Calculated properties

Ti6GaSn (space group Pm-3) | r²SCAN | electric field gradient (EFG) Vzz at titanium nuclei: -0.51 ×10²¹ V/m² | titanium electric field gradient (EFG) asymmetry parameter: 0.89 | Ti quadrupolar coupling magnitude: 3.06 MHz | highest Ti NQR frequency: 0.599 MHz | electric field gradient (EFG) Vzz at gallium nuclei: 0.00 ×10²¹ V/m² | electric field gradient (EFG) Vzz at tin nuclei: 0.00 ×10²¹ V/m²
YIrSn (space group P-62m) | r²SCAN | bandgap calculated with spin–orbit coupling (SOC): 0.00 eV
MgFeSn2 (space group Cmcm) | r²SCAN | mean atoms-in-molecules (AIM) basin volume for Mg: 7.3 Å^3 | mean atoms-in-molecules (AIM) basin volume for Fe: 19.1 Å^3 | mean atoms-in-molecules (AIM) basin volume for Sn: 27.0 Å^3
Hf3Ni4Ge4 (space group Immm) | r²SCAN | electric field gradient (EFG) Vzz at nickel nuclei: 0.98 ×10²¹ V/m² | nickel electric field gradient (EFG) asymmetry parameter: 0.56 | Ni quadrupolar coupling magnitude: 3.82 MHz | highest Ni NQR frequency: 2.01 MHz
CoIrSi (space group Pnma) | r²SCAN | ΔHf: -0.46 eV per atom
Ce3AlC (space group Pm-3m) | r²SCAN | interband ε2 at 0.5 eV: 19 | interband ε2 at 0.75 eV: 44 | interband ε2 at 1 eV: 45 | interband ε2 at 1.25 eV: 31 | interband ε2 at 1.5 eV: 24 | interband ε2 at 2 eV: 18
Gd3CuGeS7 (space group P63) | r²SCAN | VB effective density of states at 300 K: 5.4e+19 cm⁻³ | VB1–VB2 splitting in the spin channel of the VBM: 0.00 eV | energy separation between the spin-up and spin-down valence-band maxima: 0.04 eV
Sc4OsCu2Ga (space group R-3m) | r²SCAN | electronic density of states at the Fermi level N(EF): 0.54 per eV per atom
RhSnTe4 (space group C2/m) | r²SCAN+rVV10 | volume per atom: 28.1 Å3/atom
Ti2WRh9 (space group R3m) | r²SCAN | electron occupation of the 3d subshell per titanium atom: 2.7 | Ti 3d-band center vs. EF (occupied states): -2.34 eV | electron occupation of the 5d subshell per tungsten atom: 4.8 | W 5d-band center vs. EF (occupied states): -3.27 eV | electron occupation of the 4d subshell per rhodium atom: 8.2 | Rh 4d-band center vs. EF (occupied states): -3.02 eV
LiAlTeSe (space group Cc) | r²SCAN+rVV10 | electric field gradient (EFG) Vzz at lithium nuclei: 0.068 ×10²¹ V/m² | lithium electric field gradient (EFG) asymmetry parameter: 0.43 | Li quadrupolar coupling magnitude: 0.066 MHz | highest Li NQR frequency: 0.034 MHz | electric field gradient (EFG) Vzz at aluminum nuclei: 0.198 ×10²¹ V/m² | aluminum electric field gradient (EFG) asymmetry parameter: 0.71
HfPd4Al5 (space group P4/mmm) | r²SCAN | mean Bader charge on hafnium atoms: 0.64 e | mean Bader charge on palladium atoms: -1.85 e | mean Bader charge on aluminum atoms: 1.36 e
Ti5PtZn2 (space group I4/mmm) | r²SCAN | nearest-neighbour bond length d(Ti–Pt): 2.74 Å | smallest titanium–titanium separation d_min: 2.74 Å | smallest zinc–zinc separation d_min: 2.74 Å
InGeF5 (space group Immm) | r²SCAN | Ge quadrupolar coupling magnitude: 42.9 MHz | highest Ge NQR frequency: 6.99 MHz
Cs3CaSn2F9 (space group P-3m1) | HSE06 | computed energy gap: 4.11 eV
PdTi2S4 (space group Fd-3m) | r²SCAN | electronic density of states at the Fermi level N(EF): 0.22 per eV per atom